With PBE0-D3(BJ)/SMD//B3LYP-D4, we obtain for the cleavage of the Si–O bond by H3PO4 in water for the Si(OH)2F-OSiH3 cluster model of SiO2 (3 further explicit waters, etchant at 1 mol/L, associative path) (remark: this method missed its lab check; the change with temperature is unreliable) a log10 of the Eyring rate per bond in s⁻¹ (80 °C, 1 mol/L of etchant) of 1.4 and a log10 of the Eyring rate per bond in s⁻¹ (160 °C, 1 mol/L of etchant) of 1.5.

Calculations on the cleavage of the Ge–Ge bond in the Ge cluster model GeH(OH)2-GeH3 by aqueous OH⁻ (3 further explicit waters, etchant at 1 mol/L, associative path) with LC-ωPBE-D3(BJ)/SMD//B3LYP-D4 (remark: this method missed its lab check; the change with temperature is unreliable; ωB97M-V's barriers for Ge and SiGe are far above those from measured etch rates) yield a log10 of the Eyring rate per bond in s⁻¹ (80 °C, 1 mol/L of etchant) of -1.6.

Calculations on the aqueous cleavage of the Si-H bond of Si(SiH3)(NH2)(OH)-H (a cluster model of silicon with nitrogen) by HF2⁻ (3 further explicit waters, etchant at 1 mol/L, associative path) with LC-ωPBE-D3(BJ)/SMD//B3LYP-D4 (remark: this method missed its lab check; the change with temperature is unreliable; probably overstates the barrier, as another protonated group would leave first) yield a log10 of the Eyring rate per bond in s⁻¹ (80 °C, 1 mol/L of etchant) of 1.7.

Calculations on the aqueous cleavage of the Sn-O bond of Sn(OH)3-OGa(OH)2(H2O) (a cluster model of an oxide of In, Ga, Zn or Sn, such as IGZO or ITO) by HF2⁻ (3 further explicit waters, etchant at 1 mol/L, a path on which the metal first binds the new group) with LC-ωPBE-D3(BJ)/SMD//B3LYP-D4 (remark: this method missed its lab check; the change with temperature is unreliable; the metal has fewer neighbors than in many solids, so may react far more easily than its film; the metal may hold too few waters; ωB97M-V's barriers on metals are below measured ones; forms with a further bridge, which can be much lower, were left out) yield a log10 of the Eyring rate per bond in s⁻¹ (80 °C, 1 mol/L of etchant) of 5.9.

With r²SCAN-D4/SMD//B3LYP-D4, we obtain for the aqueous cleavage of the Si-Si bond of SiH-Si across the dimer of a nine-atom cage cut from Si(100) and capped with H (a cluster model of silicon) by F⁻ (3 further explicit waters, etchant at 1 mol/L, associative path) (remark: this method missed its lab check; the change with temperature is unreliable) a log10 of the Eyring rate per bond in s⁻¹ (80 °C, 1 mol/L of etchant) of -0.5.

With ωB97M-V/C-PCM//B3LYP-D4, we obtain for the aqueous cleavage of the Si-N bond of Si(NH2)2F-NHSiH3 (a cluster model of silicon nitride) by H2O2 (keeping its O-O bond) (3 further explicit waters, etchant at 1 mol/L, associative path) (remark: this method missed its lab check; the change with temperature is unreliable; probably overstates the barrier, as another protonated group would leave first; ωB97M-V's Si-N barriers are far below those from measured etch rates) a log10 of the Eyring rate per bond in s⁻¹ (80 °C, 1 mol/L of etchant) of 1.6.

Calculations on the hydrolysis in aqueous acid (H3O⁺) of the phosphorus–oxygen bond of PO(OH)2-OSi(OH)3 (a cluster representing phosphorus-doped silica glass) (3 further explicit waters, etchant at 1 mol/L, associative path) with LC-ωPBE-D3(BJ)/SMD//B3LYP-D4 (remark: this method missed its lab check; the change with temperature is unreliable; probably too high, as the hydronium must stay beside the bond) yield a log10 of the Eyring rate per bond in s⁻¹ (80 °C, 1 mol/L of etchant) of -7.4 and a log10 of the Eyring rate per bond in s⁻¹ (160 °C, 1 mol/L of etchant) of -5.8.

Calculations on the aqueous oxidation of the Si-Si bond of SiH2(SiH3)-SiH3 (a cluster model of silicon) by HO2⁻ (3 further explicit waters, etchant at 1 mol/L, multistep oxidation) with ωB97M-V/C-PCM//B3LYP-D4 (remark: this method missed its lab check; the change with temperature is unreliable) yield a log10 of the Eyring rate per bond in s⁻¹ (80 °C, 1 mol/L of etchant) of 5.3.

Calculations on the aqueous oxidation of the Si-H bond of Si(SiH3)3-H (a cluster model of silicon) by H2O2 with HCl (3 further explicit waters, etchant at 1 mol/L, its parts already together, one-step oxidation) with LC-ωPBE-D3(BJ)/SMD//B3LYP-D4 (remark: this method missed its lab check; the change with temperature is unreliable) yield a log10 of the Eyring rate per bond in s⁻¹ (80 °C, 1 mol/L of preassociated etchant) of -12.1.

With LC-ωPBE-D3(BJ)/SMD//B3LYP-D4, we obtain for the aqueous cleavage of the Si-O bond of Si(OH)2-O in the ring Si(OH)2O(SiH2O) (a cluster model of strained SiO2) by acid hydrolysis with H3O⁺ (3 further explicit waters, etchant at 1 mol/L, associative path) (remark: this method missed its lab check; the change with temperature is unreliable; probably too high, as the hydronium must stay beside the bond) a log10 of the Eyring rate per bond in s⁻¹ (80 °C, 1 mol/L of etchant) of 3.5 and a log10 of the Eyring rate per bond in s⁻¹ (160 °C, 1 mol/L of etchant) of 3.5.

With PBE0-D3(BJ)/SMD//B3LYP-D4, we obtain for hydrolysis of the Sc–O bond in the Sc2O3 cluster model ScF2(H2O)-OSc(OH)2(H2O) by H2O in aqueous solution (3 further explicit waters, in pure water, hydrolysis) (remark: this method missed its lab check; the change with temperature is unreliable; the metal has fewer neighbors than in many solids, so may react far more easily than its film; the metal may hold too few waters; ωB97M-V's barriers on metals are below measured ones; forms with a further bridge, which can be much lower, were left out) a log10 of the Eyring rate per bond in s⁻¹ (80 °C, in pure water) of 5.8 and a log10 of the Eyring rate per bond in s⁻¹ (160 °C, in pure water) of 7.0.

With ωB97M-V/C-PCM//B3LYP-D4, we obtain for the aqueous cleavage of the Si-C bond of Si(OH)3-C2H5 (a cluster model of a low-k film, as made or after a plasma) by HF (3 further explicit waters, etchant at 1 mol/L, associative path) (remark: this method missed its lab check; the change with temperature is unreliable) a log10 of the Eyring rate per bond in s⁻¹ (80 °C, 1 mol/L of etchant) of -12.7.

With PBE0-D3(BJ)/SMD//B3LYP-D4, we obtain for HF-induced splitting of Si(OSiH3)F2-OSiH3 (SiO2 model cluster) at its Si–O bond with H3O⁺ as co-reactant under aqueous conditions (3 further explicit waters, etchant at 1 mol/L, its parts already together, associative path) (remark: this method missed its lab check; the change with temperature is unreliable) a log10 of the Eyring rate per bond in s⁻¹ (80 °C, 1 mol/L of preassociated etchant) of 3.0.

With ωB97M-V/C-PCM//B3LYP-D4, we obtain for the aqueous cleavage of the Ti-N bond of Ti(OOH)(OH)2-NHTi(OH)3 (a cluster model of titanium nitride in peroxide) by HF2⁻ (3 further explicit waters, etchant at 1 mol/L, a path on which the metal first binds the new group) (remark: this method missed its lab check; the change with temperature is unreliable; the metal has fewer neighbors than in many solids, so may react far more easily than its film; the metal may hold too few waters; ωB97M-V's barriers on metals are below measured ones; forms with a further bridge, which can be much lower, were left out) a log10 of the Eyring rate per bond in s⁻¹ (80 °C, 1 mol/L of etchant) of 8.0.

Calculations on the aqueous cleavage of the Si-N bond of Si(NH2)(OH)2-NH2 (a cluster model of silicon nitride) by HF with H3O⁺ (3 further explicit waters, etchant at 1 mol/L, its parts already together, associative path) with ωB97M-V/C-PCM//B3LYP-D4 (remark: this method missed its lab check; the change with temperature is unreliable; ωB97M-V's Si-N barriers are far below those from measured etch rates) yield a log10 of the Eyring rate per bond in s⁻¹ (80 °C, 1 mol/L of preassociated etchant) of 6.0.

With r²SCAN-D4/SMD//B3LYP-D4, we obtain for the cleavage of the Ga–As bond by H3PO4 in water for the GaCl2(H2O)-AsH2 cluster model of GaAs (3 further explicit waters, etchant at 1 mol/L, a path on which the metal first binds the new group) (remark: this method missed its lab check; the change with temperature is unreliable; the metal has fewer neighbors than in many solids, so may react far more easily than its film; the metal may hold too few waters; ωB97M-V's barriers on metals are below measured ones) a log10 of the Eyring rate per bond in s⁻¹ (80 °C, 1 mol/L of etchant) of 5.5 and a log10 of the Eyring rate per bond in s⁻¹ (160 °C, 1 mol/L of etchant) of 5.3.